orthorhombic IrPt2NiAl4 (space group Cmmm) was studied in DFT (r2SCAN), where its energy of formation equals -0.93 eV per atom.